orthorhombic AlGaBAs3 (100) [Imm2, No. 44], film thickness 7.5 Å
functional: r²SCAN
electron affinity: 4.53 eV

orthorhombic NiScSi3 (100) [Cmmm, No. 65], film thickness 5.7 Å
functional: r²SCAN
mean distance to the nearest neighbour: 2.362 Å
distance between the film's outermost nuclei: 4.061 Å
shortest distance between two atoms: 2.185 Å

monoclinic Sb6Se2Te7 [Cm, No. 8], isolated sheet, 1 layer thick
functional: rVV10
remark: doubtful
electron affinity: 4.55 eV

cubic RhLiTlKF6 [F-43m, No. 216]
functional: SevenNet-0 (machine-learned potential)
energy of formation: -2.17 eV per atom

tetragonal HgAl11NbTaTi2 [P4/mmm, No. 123]
functional: BLYP
density of states within about 0.4 eV of the Fermi level: 0.444 states/eV per atom

cubic In7Pd3 [Im-3m, No. 229], Au(Pd), 1 in every 12 substituted
functional: PET-OMat-S (machine-learned potential)
substitution energy: 0.54 eV

tetragonal PdCs2H2 [I4/mmm, No. 139], Ba(Cs), 1 in every 10 substituted
functional: PET-OMat-S (machine-learned potential)
substitution energy: -0.68 eV

trigonal TaTlCsCl6 [P3m1, No. 156]
functional: DFT-LDA
energy of formation: -1.60 eV per atom

monoclinic PtSnZrS6 [Cm, No. 8], isolated sheet, 1 layer thick
functional: HSE
calculated band gap: 2.14 eV

Ba2Sr3Ga5Sn [P-6m2], neutral Ga vacancy (3-fold site), 33-atom cell, from the pure elements
functional: r²SCAN
defect formation energy: 1.51 eV

rhombohedral Y8BTe4S3 [R-3m, No. 166], V(Y) (q = 0) (6-fold site), supercell of 32 atoms
functional: r²SCAN
density of states within about 0.4 eV of the Fermi level: 0.314 states/eV per atom

tetragonal MoHf5Si4 [P4/m, No. 83]
functional: r²SCAN
lattice constant a: 6.826 Å
lattice constant c: 3.690 Å
density: 10.63 g/cm³
mean distance to the nearest neighbour: 2.575 Å
mean distance from Hf to its 4 nearest neighbours: 2.708 Å

Mo2SSe2Te [C2/m], sheet, 1 layer
functional: HSEsol
remark: doubtful
ionization potential: 5.34 eV

orthorhombic MoTiV2S8 [Pmm2, No. 25]
functional: DFT-LDA
density of states within about 0.4 eV of the Fermi level: 0.572 states/eV per atom
spin polarisation near the Fermi level: 6.73 %
largest spin moment on one atom: 0.634 μB

orthorhombic Rh5W3 [Amm2, No. 38], V(Rh) (q = 0) (site 3 of 3), supercell of 32 atoms
functional: HSE
density of states within about 0.4 eV of the Fermi level: 0.606 states/eV per atom

monoclinic Cu2MgSiSSe3 (010) [Cm, No. 8], film thickness 4.0 Å
functional: SCAN+rVV10
remark: doubtful: it includes the strain energy of another functional's geometry
surface energy: 0.58 J/m²